When TiTa5C5Si [Cm, no. 8] is calculated with OFR2, the mean density of states in a window of roughly ±0.4 eV centred on EF is 0.334 states/eV per atom.
We ran r²SCAN on Pb substituting for Ga in Rh3NiGa2 [P4/mmm] (1 in 8) and found that its mean density of states in a window of roughly ±0.4 eV centred on EF is 0.547 states/eV per atom, its spin polarisation near the Fermi level is -43.27 %, its total spin magnetic moment of the cell is 6.401 μ_B and its max. atomic spin moment ms is 0.973 μ_B.
When Zn replacing Pd in AgPd2Sc2 [P4/mbm, no. 127] (substitution level 1/12) is calculated with rMS-RPBEl, the mean density of states in a window of roughly ±0.4 eV centred on EF is 0.654 states/eV per atom.
We ran vdW-DF-cx on the neutral N interstitial in TiZrSi [P4/nmm, no. 129] (24-atom supercell) and found that its mean density of states in a window of roughly ±0.4 eV centred on EF is 0.695 states/eV per atom.
When Zr replacing Ti in Al5CuTi [R3m, no. 160] (substitution level 1/4) is calculated with HSE06, the mean density of states in a window of roughly ±0.4 eV centred on EF is 0.454 states/eV per atom.
We ran r²SCAN on a neutral Ta-on-V antisite (site 2 of 2) in VHfTaC3 [P3m1] (48-atom cell) and found that its mean density of states in a window of roughly ±0.4 eV centred on EF is 0.324 states/eV per atom.
When Zn substituting for Al (site 2 of 4) in TiCo2Ni3Al4 [P4mm] (25% Zn) is calculated with HSE06, the mean density of states in a window of roughly ±0.4 eV centred on EF is 0.353 states/eV per atom.
When Fe7GaAl4 [P-3m1] is calculated with mBEEF, the mean density of states in a window of roughly ±0.4 eV centred on EF is 0.614 states/eV per atom, the spin polarisation near the Fermi level is -34.70 % and the max. atomic spin moment ms is 2.458 μ_B.
When Ga2Ti3 [C2/m, no. 12] is calculated with PBEsol, the mean density of states in a window of roughly ±0.4 eV centred on EF is 0.909 states/eV per atom, the spin polarisation near the Fermi level is -2.23 % and the max. atomic spin moment ms is 0.334 μ_B.
We ran r²SCAN+SOC on Sn replacing In in InPt8Ca3 [R3m, no. 160] (substitution level 1/4) and found that its mean density of states in a window of roughly ±0.4 eV centred on EF is 0.468 states/eV per atom.
When a neutral Co vacancy (next to 5 Ag, 2 Co and 5 Cu) in Cu2Ag3Co2 [Cm, no. 8] (35-atom supercell) is calculated with PBEsol, the mean density of states in a window of roughly ±0.4 eV centred on EF is 0.908 states/eV per atom, the spin polarisation near the Fermi level is -65.71 %, the total spin magnetic moment of the cell is 14.69 μ_B and the max. atomic spin moment ms is 1.671 μ_B.
We ran HSE12s on Mo5W2C7 [P-6m2, no. 187] and found that its mean density of states in a window of roughly ±0.4 eV centred on EF is 0.148 states/eV per atom, its G_Hill is 301.8 GPa, its aggregate Young's modulus Y (VRH) is 728.2 GPa, its elastic tensor component C11 is 751.9 GPa, its elastic tensor component C12 is 248.3 GPa and its elastic tensor component C13 is 177.4 GPa.
We ran PBEsol on Na substituting for Ca (site 2 of 3) in Sr3Ca5 [Cmmm] (1 in 20) and found that its mean density of states in a window of roughly ±0.4 eV centred on EF is 1.245 states/eV per atom.
We ran r²SCAN on the neutral H interstitial in Mo2Hf [Fd-3m, no. 227] (24-atom supercell) and found that its mean density of states in a window of roughly ±0.4 eV centred on EF is 0.498 states/eV per atom.
When Mo2WO6 [P4_2/mnm, no. 136] is calculated with TASK, the mean density of states in a window of roughly ±0.4 eV centred on EF is 0.335 states/eV per atom.
We ran r²SCAN+D3(BJ)-ATM on a neutral Te vacancy (site 2 of 3) in Pt5S4Se3Te3 [P3m1, no. 156] (45-atom supercell) (remark: doubtful: the average over energy may be far from the value at the Fermi level itself, and can even change the other way) and found that its mean density of states in a window of roughly ±0.4 eV centred on EF is 0.261 states/eV per atom.
We ran HSE06 on a neutral Ag-on-In antisite in In3AgPtIrY3 [P3, no. 143] (27-atom supercell) and found that its mean density of states in a window of roughly ±0.4 eV centred on EF is 0.459 states/eV per atom.
We ran PBEsol on C replacing N in AuMn3N [Pm-3m, no. 221] (substitution level 1/8) (remark: not the ground state) and found that its mean density of states in a window of roughly ±0.4 eV centred on EF is 0.734 states/eV per atom, its spin polarisation near the Fermi level is -8.26 %, its total spin magnetic moment of the cell is 75.77 μ_B and its max. atomic spin moment ms is 2.915 μ_B.
We ran optB86b-vdW on WVS3Te [P3m1] and found that its mean density of states in a window of roughly ±0.4 eV centred on EF is 0.353 states/eV per atom, its spin polarisation near the Fermi level is -21.87 % and its max. atomic spin moment ms is 0.681 μ_B.
When Cr replacing Nb in Pd9Nb2Sb [P4/mmm, no. 123] (substitution level 1/4) is calculated with r²SCAN, the mean density of states in a window of roughly ±0.4 eV centred on EF is 0.524 states/eV per atom, the spin polarisation near the Fermi level is 14.63 %, the total spin magnetic moment of the cell is 4.046 μ_B and the max. atomic spin moment ms is 3.750 μ_B.
We ran r²SCAN+rVV10 on Sn replacing W in WAs2 (tungsten diarsenide) [C2/m, no. 12] (25% Sn substitution) and found that its mean density of states in a window of roughly ±0.4 eV centred on EF is 0.366 states/eV per atom.
When Ge replacing Sn in Sn3Sc5 [P6_3/mcm, no. 193] (substitution level 1/12) is calculated with PBEsol, the mean density of states in a window of roughly ±0.4 eV centred on EF is 0.761 states/eV per atom.
We ran PBEsol on a neutral La vacancy (site 4 of 4) in Sn2ScLa9 [P4/mmm, no. 123] (24-atom supercell) and found that its mean density of states in a window of roughly ±0.4 eV centred on EF is 1.315 states/eV per atom.
When a neutral Nb vacancy in AlZn2Nb [P4/mmm, no. 123] (32-atom supercell) is calculated with PBEsol, the mean density of states in a window of roughly ±0.4 eV centred on EF is 0.246 states/eV per atom.